First-principles data

HfTiTa2N4 (space group Pmm2), 1 + 1 superlattice by PET-MAD-S 1.6 (machine-learned potential) → shear modulus (Hill average) 193.6 GPa, Young's modulus (Hill average) 464.3 GPa, Poisson's ratio (Hill average) 0.199, longitudinal speed of sound in a polycrystal 6.369 km/s, transverse speed of sound in a polycrystal 3.904 km/s, elastic Debye temperature 585.4 K